Computed values

crystal; system; functional; remark; log10 of an upper bound on the high-pressure rate constant in s⁻¹ at 200 °C; log10 of an upper bound on the high-pressure rate constant in s⁻¹ at 300 °C; log10 of an upper bound on the high-pressure rate constant in s⁻¹ at 400 °C
the gas-phase reaction SnMe3(SMe) → SnMe3 + SMe; -; a collision-limit estimate on r2SCAN-D4//PBE0-D3(BJ); not checked against measurements; -13.2; -7.7; -3.8
gas-phase reaction SeCl(SMe) → SeCl + SMe; -; a collision-limit estimate on r2SCAN-D4//PBE0-D3(BJ); not checked against measurements; -9.3; -4.6; -1.4
the gas-phase reaction As(OH)2 → As(OH) + OH; -; a collision-limit estimate on ωB97M-V//PBE0-D3(BJ); not checked against measurements; -21.4; -14.8; -10.1
the gas-phase reaction WCl5(SMe) → WCl5 + SMe; -; a collision-limit estimate on r2SCAN-D4//PBE0-D3(BJ); "not checked against measurements; spin-orbit coupling is treated only roughly"; 0.8; 3.8; 5.9
gas-phase reaction SeCl(NH2) → SeCl + NH2; -; a collision-limit estimate on PBE0-D3(BJ); not checked against measurements; -10.9; -6.0; -2.5
gas-phase reaction GeF3(OH) → GeF2(OH) + F; -; a collision-limit estimate on ωB97M-V//PBE0-D3(BJ); not checked against measurements; -39.1; -29.2; -22.2
gas-phase reaction SnF3Cl → SnF3 + Cl; -; a collision-limit estimate on ωB97M(2)//PBE0-D3(BJ); not checked against measurements; -21.8; -15.0; -10.3
the gas-phase reaction In(NH2) → In + NH2; -; a collision-limit estimate on ωB97M-V//PBE0-D3(BJ); "not checked against measurements; spin-orbit coupling is treated only roughly"; -17.4; -11.6; -7.6
gas-phase reaction Zr(NMe2)3(hfac) → Zr(NMe2)3 + hfac; hfac: hexafluoroacetylacetonato; a collision-limit estimate on r2SCAN-D4//PBE0-D3(BJ); not checked against measurements; -36.5; -26.4; -19.4
gas-phase reaction Ag(nacnac) → Ag + nacnac; nacnac: N,N'-dimethyl-2,4-pentanediiminato; a collision-limit estimate on CCSD(T)//PBE0-D3(BJ); not checked against measurements; -6.7; -2.5; 0.5
gas-phase reaction P(SiH3)Cl2 → PCl2 + SiH3; -; a collision-limit estimate on ωB97M-V//PBE0-D3(BJ); not checked against measurements; -10.3; -5.3; -1.9
the gas-phase reaction GaH3(NH2Me) → GaH3 + MeNH2; -; a collision-limit estimate on r2SCAN-D4//PBE0-D3(BJ); not checked against measurements; 5.7; 7.6; 9.0
gas-phase reaction AlMe2I → AlMe2 + I; -; a collision-limit estimate on ωB97M(2)//PBE0-D3(BJ); not checked against measurements; -24.3; -17.3; -12.3
the gas-phase reaction V(CF3)Cl3 → VCl3 + CF3; -; a collision-limit estimate on r2SCAN-D4//PBE0-D3(BJ); not checked against measurements; -0.2; 3.2; 5.5
gas-phase reaction Ru(thd)2 → Ru(thd) + thd; thd: 2,2,6,6-tetramethyl-3,5-heptanedionato; a collision-limit estimate on PBE0-D3(BJ); "not checked against measurements; a ground state's spin is unsure"; -28.4; -19.6; -13.4
gas-phase reaction SiH3Cl → SiH3 + Cl; -; a collision-limit estimate on ωB97M(2)//PBE0-D3(BJ); not checked against measurements; -33.4; -24.6; -18.5